Calculated properties

We ran r2SCAN meta-GGA on Nb4Ru5Ir (space group P-1, #2) and found that its density of states within about 0.4 eV of the Fermi energy is 0.636 states/eV per atom.
When the (0 1 0) surface of Ba2Si (space group Pnma, #62) (t_film = 7.9 Å) is calculated with HSEsol, the EA is 2.1 eV.
When Au substituting for Zn in MgTl2ZnF6 (space group Fm-3m) (1 in 4) is calculated with r2SCAN+rVV10, the total spin magnetic moment of the cell is 1 μB and the maximum atom-resolved spin moment is 0.661 μB.
When arsenic-site silicon (Si_As) (4-fold site) in ordered CaNi2P0.5As1.5 (space group C222, #21) (1 in every 9 substituted) is calculated with DFT (PBEsol), the density of states within about 0.4 eV of the Fermi energy is 0.558 states/eV per atom.
When a two-dimensional crystal of ordered Hf0.5Ti0.5S0.5Se1.5 (space group Pm, #6) (1-layer-thick film) is calculated with rVV10, the formation energy is -1.2 eV/atom.
When Sc2MnC2 (space group C2/m, #12) is calculated with HSE06 hybrid DFT, the computed Eg is 0.0 eV.
When a neutral chlorine vacancy (V_Cl) (site 4 of 6) in MoNCl3 (space group P-1, #2) (40-atom host supercell) is calculated with r2SCAN+rVV10, the computed widest DOS gap near the Fermi level EF is 1.544 eV and the computed energy gap between occupied and unoccupied states is 0.261 eV.
When ordered Cd0.5Zn0.5S (space group I-42d, #122) is calculated with r2SCAN meta-GGA, the formation energy is -0.9 eV/atom.
We ran GAM on gallium-site zinc (Zn_Ga) (site 3 of 3) in FeGa (space group R-3m, #166) (1 in every 13 substituted) and found that its density of states within about 0.4 eV of the Fermi energy is 0.562 states/eV per atom, its DOS spin polarization near EF is -60.06 %, its total spin magnetic moment of the cell is 30.3 μB and its maximum atom-resolved spin moment is 2.593 μB.
We ran DFT (PBEsol) on the (1 1 0) surface of Ir2Co2NiAl5 (space group P2/m, #10) (t_film = 7.9 Å) and found that its E_surf is 2.8 J m⁻².
We ran r2SCAN meta-GGA on LaIr2O6 (space group P-31m, #162) and found that its a-axis lattice constant is 5.264 Å and its unit-cell edge length c is 5.112 Å.
When the (001) surface of LaPtAl (space group Pnma) (11.7 Å film) is calculated with HSE06 hybrid DFT, the density of states within about 0.2 eV of the Fermi energy is 0.570 states/eV per atom.
We ran r2SCAN+D3(BJ) on In4Ga12AsSe15 (space group P1, #1) and found that its a-axis lattice constant is 7.670 Å, its b-axis lattice constant is 7.686 Å and its unit-cell edge length c is 16.35 Å.
We ran HSE06 hybrid DFT on the (10-10) surface of Sr2NH (space group R-3m, #166) (t_film = 5.4 Å) (remark: doubtful: it includes the strain energy of another functional's geometry) and found that its E_surf is 0.9 J m⁻².
We ran HSEsol on a two-dimensional crystal of MnFeS2 (space group P-4m2, #115) (2L) and found that its net magnetization is 1.8 μ_B/atom.
We ran PBEsol+DMFT on the (0 1 0) surface of double perovskite La2NiRuO6 (t_film = 5.6 Å) and found that its largest persistent d-electron local moment in the paramagnet is 1.810 μB and its maximum instantaneous local moment of a d shell is 1.997 μB.
We ran vdW-DF3-opt1 on the (010) surface of RhGeO4 (space group Cmmm) (12.6 Å film) (remark: doubtful: it includes the strain energy of another functional's geometry) and found that its E_surf is 1.6 J m⁻².
When Ti substituting for Zr (9-fold site) in Zr3Ga5 (space group Cmcm) (1 in 12) is calculated with r2SCAN meta-GGA, the a-axis lattice constant is 8.838 Å, the b-axis lattice constant is 7.075 Å, the unit-cell edge length c is 8.978 Å, the average distance from the dopant site to its 9 nearest neighbors is 2.802 Å and the relative change in volume per atom is -1.085 %.
When Li substituting for Zr (3-fold site) in hexagonal ZrO (space group P-62m) (1 in 18) is calculated with DFT (PBEsol), the ΔE_sub is 2.2 eV.
We ran r2SCAN meta-GGA on a neutral selenium vacancy (V_Se) in Y8As4PSe3 (space group R-3m, #166) (32-atom host supercell) and found that its density of states within about 0.4 eV of the Fermi energy is 0.307 states/eV per atom.
When Rb2CaSn2Se4 (space group C2/m, #12) is calculated with r2SCAN meta-GGA, the computed Eg is 1.0 eV.
We ran r2SCAN meta-GGA on MgPt2Zn2Ga2 (space group R-3m) and found that its a-axis lattice constant is 4.329 Å and its unit-cell edge length c is 20.55 Å.
When selenium-site antimony (Sb_Se) (site 8 of 10) in Ta2Nb2MoSe10 (space group Cm, #8) (1 in every 30 substituted) is calculated with r2SCAN+D3(BJ), the density of states within about 0.4 eV of the Fermi energy is 0.566 states/eV per atom.
When iron-site cobalt (Co_Fe) in Fe2PtNiN (space group P4/mmm, #123) (1 in every 12 substituted) is calculated with BEEF-vdW (remark: doubtful: it includes the strain energy of another functional's geometry), the ΔE_sub is 0.3 eV.